## Bi2 Co3 Se2 in C2/m
r2SCAN+rVV10 results
E_form: -0.07 eV/atom